We ran DD-r²SCAN on the Rh_Hf defect in m-HfO2 (total spin moment of 1 μB in the -2 charge state and 0 μB in the -3 charge state, with a metastable structure in the -3 charge state) and found that its configuration coordinate displacement ΔQ for the -2/-3 transition is 7.77 amu^½ Å and its maximum atomic displacement between charge states -2 and -3 is 1.02 Å.